Calculated properties

Q: What does r²SCAN give for an O dangling bond (backed by one Si) with added F near the interface of SiO2 on Si(001) (in the amorphous SiO2, 4.0 Å away from interface 1) (remark: one site in one model; the site was built around H, so may be tight; a lower structure may be missing; the passivant doesn't stay bonded at the defect; the defect moves or rebonds away from this site; not checked against measurements)?
A: The detachment energy of fluorine as a free atom, with the charge state staying at -1 is 2.11 eV, the dissociation energy to release a free F atom with the Fermi level at the VBM of Si (positive if bound) is 2.11 eV, the binding energy referenced to a single F atom in vacuum (Fermi level midway between the Si VBM and CBM, positive for exothermic binding) is 2.23 eV and the E_b vs. free F atom (E_F = E_C of Si, positive if bound) is 2.60 eV.